* CO2 in Pnma: rev-vdW-DF2 CBM effective mass 0.79 m_e
* HfZrTa2NbC5 in Imm2, +3% biaxial strain in the (001) plane, other dimensions held: LDA N(E) within ~0.2 eV of E_F 0.332 states/eV per atom
* Ga₂MnSbO₈ in Cmmm, under 5 GPa: r2SCAN unit-cell edge length a 6.276 Å, b lattice parameter 6.396 Å, unit cell dimension c 5.957 Å, ρ 6.168 g cm⁻³, mean nearest-neighbour distance 1.891 Å, shortest O–neighbor distance in the first coordination shell 1.839 Å
* Bi₃Se₄ in R3̄m, uniaxial strain ε = +1% along [0001]: GFN1-xTB (tight binding) (remark: doubtful: it relaxed to a cell whose proportions differ from the given one's by over 8%) elastic strain energy 0.247 meV per atom, uniaxial stress (tension positive) 0.258 GPa